With r2SCAN+SOC, we obtain for zinc-site mercury (next to 8 Zn) in YScZn6 [P4/mmm] (site fraction 1/24) (remark: doubtful: it includes the strain energy of another functional's geometry) a substitution energy of 0.1 eV.
Calculations on aluminum-site tellurium in CaTi2O4-type MgAl2O4 (site fraction 1/12) with AM05 (remark: doubtful: it includes the strain energy of another functional's geometry) yield a substitution energy of 9.3 eV.
Calculations on strontium-site lanthanum in SrMg2Pd [Cmcm] (site fraction 1/8) with r2SCAN+SOC (remark: doubtful: it includes the strain energy of another functional's geometry) yield a substitution energy of -0.2 eV.
With r²SCAN, we obtain for palladium-site tin (4-fold site) in Pd2Si [P31m] (site fraction 1/18) a substitution energy of 3.4 eV.
With BLYP, we obtain for oxygen-site bromine (6-fold site) in tetragonal SrTiO3 [I4/mcm] (site fraction 1/24) (remark: doubtful: it includes the strain energy of another functional's geometry) a substitution energy of 5.4 eV.
With HSE06, we obtain for Cd substituting for Mg (next to 6 Mg, 4 Sr and 2 Zn) in SrMg4Zn [Pmma] (1 in 16) a substitution energy of -0.3 eV.
Calculations on Ga substituting for Pb (site 5 of 5) in Pb5Sn2Se2Te5 [Cm] (1 in 15) with LDA (remark: doubtful: it includes the strain energy of another functional's geometry) yield a substitution energy of 0.6 eV.
Calculations on silicon-site gallium in K2SiAs2 [Ibam] (site fraction 1/10) with PET-MAD-S 1.6 (machine-learned potential) yield a substitution energy of -0.1 eV.
With PET-OMAD-S (machine-learned potential), we obtain for P substituting for As in rock-salt InAs [Fm-3m] (1 in 16) a substitution energy of 0.1 eV.
Calculations on tin-site arsenic in NaCl-type SnSe (site fraction 1/16) with r²SCAN (remark: doubtful: the cells may differ in a second way, such as a distortion that only some of them made, so their differences needn't come from the stated change) yield a substitution energy of 1.4 eV.
Calculations on platinum-site zirconium in pyrite-type PtN2 (site fraction 1/8) with PET-OMat-S+D3(BJ) (machine-learned potential) yield a substitution energy of -2.3 eV.
With r2SCAN+SOC, we obtain for arsenic-site phosphorus (4-fold site) in Ca2Cu4GeAs3 [C222] (site fraction 1/9) (remark: doubtful: it includes the strain energy of another functional's geometry) a substitution energy of 0.0 eV.
With N12, we obtain for sulfur-site chlorine (site 4 of 4) in W2SnS4Se2 [P1] (site fraction 1/16) (remark: doubtful: it includes the strain energy of another functional's geometry) a substitution energy of -0.1 eV.
Calculations on chlorine-site bromine in K4MnCl6 [Im-3m] (site fraction 1/18) with PBEsol yield a substitution energy of 0.3 eV.
With HSE06, we obtain for iridium-site zinc in NbIr3 [Pm-3m] (site fraction 1/24) (remark: doubtful: it includes the strain energy of another functional's geometry) a substitution energy of 1.3 eV.
Calculations on vanadium-site rhenium in Cr3Si-type V3Ge (site fraction 1/24) with MACE-MPA-0 (machine-learned potential) yield a substitution energy of 0.2 eV.